{"formula": "K6SbF12", "sg": "R-3", "xc": "DFT-r2SCAN", "density of states at the Fermi energy including spin-orbit interaction [per eV per atom]": 0.64}